{"formula": "ordered AlP0.875As0.125", "sg": "Cm", "xc": "GFN1-xTB (tight binding)", "bulk modulus [GPa]": 51}
{"formula": "La6Fe6As12P5", "sg": "Fmm2", "xc": "DFT (PBE)", "magnetic moment [μB per atom]": 0.00}